Calculations on the reaction [C7H17NO2Si]H* + MoO2Cl2 → [C7H17NO2Si]MoO2Cl* + HCl at a full inhibitor layer of (3-aminopropyl)triethoxysilane (bound by APTES + H* → SiC7H18NO2* + C2H6O; 1.4 per nm²) on amorphous SiO$_2$ with 4.1 OH/nm² (lateral cell area 1.45 nm², under 10 Pa of gas) with transition-state theory on r2SCAN+rVV10 (remark: not checked against measurements; one patch of a glass that a learned potential made; the slab has a lower form; with estimated vibrations) yield a log₁₀ of the net reaction rate per surface site (s⁻¹) at 250 °C, side reactions ignored of -3.0, a log₁₀ of the net reaction rate per surface site (s⁻¹) at 400 °C, side reactions ignored of -2.3 and a log₁₀ of the net reaction rate per surface site (s⁻¹) at 550 °C, side reactions ignored of -1.9.
Calculations on the reaction MoOCl3* + H2 → MoHOCl2* + HCl on amorphous Al$_2$O$_3$ with 7.2 OH per nm² plus the O-MoOCl$_3$* groups left by O-H* + MoOCl$_4$ → O-MoOCl$_3$* + HCl (lateral cell area 1.11 nm², under 10 Pa of gas) with transition-state theory on optB88-vdW//r2SCAN+rVV10 (remark: not checked against measurements; one patch of a glass that a learned potential made; the slab has a lower form) yield a log₁₀ of the net reaction rate per surface site (s⁻¹) at 150 °C, side reactions ignored of -9.5, a log₁₀ of the net reaction rate per surface site (s⁻¹) at 250 °C, side reactions ignored of -7.2, a log₁₀ of the net reaction rate per surface site (s⁻¹) at 350 °C, side reactions ignored of -5.7 and a log₁₀ of the net reaction rate per surface site (s⁻¹) at 450 °C, side reactions ignored of -4.5.
Calculations on the reaction Ru(EtCp)2 → C14H17Ru* + H* (by C-H scission; Ru(EtCp)2 = bis(ethylcyclopentadienyl)ruthenium) at a full inhibitor layer of ethanethiol (bound by EtSH → C2H5S* + ½ H2; 6.3 per nm²) on clean ruthenium (0001) surface (lateral cell area 1.57 nm², under 10 Pa of gas) with transition-state theory on r2SCAN+rVV10 (remark: not checked against measurements; a higher saddle may lie on the way; an unconfirmed saddle; assumes that the H is carried off; with estimated vibrations) yield a log₁₀ of the net reaction rate per surface site (s⁻¹) at 150 °C, side reactions ignored of -24.8, a log₁₀ of the net reaction rate per surface site (s⁻¹) at 250 °C, side reactions ignored of -20.4 and a log₁₀ of the net reaction rate per surface site (s⁻¹) at 350 °C, side reactions ignored of -17.3.
With transition-state theory on optB88-vdW//r2SCAN+rVV10, we obtain for the reaction Mo(CO)6 → Mo(CO)5* + CO* at a full inhibitor layer of 2,2,6,6-tetramethyl-3,5-heptanedione (enol) (bound by Hthd → C11H19O2* + ½ H2; 1.3 per nm²) on clean molybdenum (110) surface (lateral cell area 1.54 nm², under 10 Pa of gas) (remark: not checked against measurements; from a constrained structure, not a true saddle; the rate leaves out the wait in a deeper state, so may be far too fast; the top may be a constrained point on the way into the layer; with estimated vibrations) a log₁₀ of the net reaction rate per surface site (s⁻¹) at 150 °C, side reactions ignored of 3.5, a log₁₀ of the net reaction rate per surface site (s⁻¹) at 250 °C, side reactions ignored of 2.5 and a log₁₀ of the net reaction rate per surface site (s⁻¹) at 350 °C, side reactions ignored of 1.9.
With transition-state theory on HSE06-D3(BJ)//r2SCAN+rVV10, we obtain for the reaction O-H* + SiMe3(NMe2) → O-SiMe3* + HNMe2 (SiMe3(NMe2) = (dimethylamino)trimethylsilane) on amorphous HfO$_2$ with 6.7 OH/nm² (lateral cell area 1.19 nm², under 10 Pa of gas) (remark: r2SCAN+rVV10 missed its lab check on sticking probabilities; one patch of a glass that a learned potential made; other bonds change too) a log₁₀ of the net reaction rate per surface site (s⁻¹) at 150 °C, side reactions ignored of 0.2, a log₁₀ of the net reaction rate per surface site (s⁻¹) at 250 °C, side reactions ignored of -0.5, a log₁₀ of the net reaction rate per surface site (s⁻¹) at 350 °C, side reactions ignored of -1.0 and a log₁₀ of the net reaction rate per surface site (s⁻¹) at 450 °C, side reactions ignored of -1.3.
With transition-state theory on r2SCAN+rVV10, we obtain for the reaction Hf(MeCp)2Me(OMe) → Hf(MeCp)2(OMe)* + Me* (Hf(MeCp)2Me(OMe) = methoxo(methyl)bis(methylcyclopentadienyl)hafnium) at a full inhibitor layer of (dimethylamino)trimethylsilane (bound by SiMe3(NMe2) → SiC5H14N* + ½ H2; 2.0 per nm²) on clean tungsten (110) surface (lateral cell area 1.48 nm², under 10 Pa of gas) (remark: not checked against measurements; a product has no bond to the surface, and might desorb; an unconfirmed saddle; the inhibitors move aside, over an unknown barrier; with estimated vibrations) a log₁₀ of the net reaction rate per surface site (s⁻¹) at 150 °C, side reactions ignored of -19.4, a log₁₀ of the net reaction rate per surface site (s⁻¹) at 250 °C, side reactions ignored of -16.7 and a log₁₀ of the net reaction rate per surface site (s⁻¹) at 350 °C, side reactions ignored of -15.2.
With transition-state theory on r2SCAN+rVV10, we obtain for the reaction RuO4 → RuO3* + O* at a full inhibitor layer of 3-hexyne (bound by hexyne → C6H9* + ½ H2; 2.7 per nm²), less one molecule per cell, on clean copper (111) surface (lateral cell area 1.48 nm², under 10 Pa of gas) (remark: not checked against measurements; the product can fall back, so it assumes a further step that takes 1 s; with estimated vibrations) a log₁₀ of the net reaction rate per surface site (s⁻¹) at 150 °C, side reactions ignored of 1.0, a log₁₀ of the net reaction rate per surface site (s⁻¹) at 250 °C, side reactions ignored of 0.9 and a log₁₀ of the net reaction rate per surface site (s⁻¹) at 350 °C, side reactions ignored of 0.9.
With transition-state theory on optB88-vdW//r2SCAN+rVV10, we obtain for the reaction HfCl4 → HfCl3* + Cl* on clean CoSi$_2$(111) surface with Si-Co-Si trilayer termination (lateral cell area 1.10 nm², under 10 Pa of gas) (remark: r2SCAN+rVV10 missed its lab check on sticking probabilities; a higher saddle may lie on the way; an unconfirmed saddle; the product can fall back, so it assumes a further step that takes 1 s; with estimated vibrations) a log₁₀ of the net reaction rate per surface site (s⁻¹) at 150 °C, side reactions ignored of -2.6, a log₁₀ of the net reaction rate per surface site (s⁻¹) at 250 °C, side reactions ignored of -4.6, a log₁₀ of the net reaction rate per surface site (s⁻¹) at 350 °C, side reactions ignored of -5.9 and a log₁₀ of the net reaction rate per surface site (s⁻¹) at 450 °C, side reactions ignored of -6.9.
With transition-state theory on optB88-vdW//r2SCAN+rVV10, we obtain for the reaction MoO2Cl2 → MoO2Cl2* (between the inhibitors) at a full inhibitor layer of aniline (bound by aniline → C6H6N* + ½ H2; 4.5 per nm²) on TiN (100), bare (lateral cell area 1.78 nm², under 10 Pa of gas) (remark: not checked against measurements; from a constrained structure, not a true saddle; its electronic state is in doubt; the top may be a constrained point on the way into the layer; with estimated vibrations) a log₁₀ of the net reaction rate per surface site (s⁻¹) at 250 °C, side reactions ignored of -8.4, a log₁₀ of the net reaction rate per surface site (s⁻¹) at 400 °C, side reactions ignored of -6.6 and a log₁₀ of the net reaction rate per surface site (s⁻¹) at 550 °C, side reactions ignored of -5.4.
Calculations on the reaction O-[C4H12NSi]* + MoCl5 → O-MoCl4* + [C4H12NSi]Cl* at a full inhibitor layer of bis(dimethylamino)dimethylsilane (bound by SiMe2(NMe2)2 + H* → SiC4H12N* + C2H7N; 2.0 per nm²), less one molecule per cell, on amorphous TiO$_2$ with 4.1 OH/nm² (lateral cell area 1.46 nm², under 10 Pa of gas) with transition-state theory on HSE06-D3(BJ)//r2SCAN+rVV10 (remark: not checked against measurements; an unconfirmed saddle; one patch of a glass that a learned potential made; the product can fall back, so it assumes a further step that takes 1 s; with estimated vibrations) yield a log₁₀ of the net reaction rate per surface site (s⁻¹) at 250 °C, side reactions ignored of -5.2, a log₁₀ of the net reaction rate per surface site (s⁻¹) at 400 °C, side reactions ignored of -5.5 and a log₁₀ of the net reaction rate per surface site (s⁻¹) at 550 °C, side reactions ignored of -7.0.
Calculations on the reaction Ru(tmm)(CO)3 → Ru(tmm)(CO)2* + CO (Ru(tmm)(CO)3 = tricarbonyl(trimethylenemethane)ruthenium) at a full inhibitor layer of acetic acid (bound by AcOH + NH2* → C2H3O2* + NH3; 4.3 per nm²) on a-Si$_3$N$_4$ with an areal density of 4.3 per nm² for NH$_2$ and 4.3 per nm² for NH (lateral cell area 1.16 nm², under 10 Pa of gas) with transition-state theory on rev-vdW-DF2//r2SCAN+rVV10 (remark: not checked against measurements; a spectator ligand has slipped on or left its metal; from a constrained structure, not a true saddle; its edge-sharing tetrahedra may be unusually reactive; one patch of a glass that a learned potential made; the constraint may raise the top; the slab has a lower form; the true top may be higher; with estimated vibrations) yield a log₁₀ of the net reaction rate per surface site (s⁻¹) at 150 °C, side reactions ignored of -24.1, a log₁₀ of the net reaction rate per surface site (s⁻¹) at 250 °C, side reactions ignored of -19.5 and a log₁₀ of the net reaction rate per surface site (s⁻¹) at 350 °C, side reactions ignored of -16.4.
With transition-state theory on ωB97M-V//r2SCAN+rVV10, we obtain for the reaction Ge-H* + BuSH → Ge-SBu* + H2 (BuSH = butanethiol) on Si0.5Ge0.5(100), with OH on each dimer's Si and H on its Ge, on alternate sides of the row (lateral cell area 1.22 nm², under 10 Pa of gas) (remark: r2SCAN+rVV10 missed its lab check on sticking probabilities; one random arrangement of the alloy; with estimated vibrations) a log₁₀ of the net reaction rate per surface site (s⁻¹) at 150 °C, side reactions ignored of -16.2, a log₁₀ of the net reaction rate per surface site (s⁻¹) at 250 °C, side reactions ignored of -13.3, a log₁₀ of the net reaction rate per surface site (s⁻¹) at 350 °C, side reactions ignored of -11.3 and a log₁₀ of the net reaction rate per surface site (s⁻¹) at 450 °C, side reactions ignored of -9.9.